Computed values

r2SCAN+rVV10 predicts that monolayer WSi2N4 on Pd(100) has an unrelaxed W_sep of 0.691 J/m², an interfacial separation d_int of 2.538 Å, a WF of the contact of 5.148 eV and a change in vacuum level upon adsorption of the 2D material of -1.192 eV.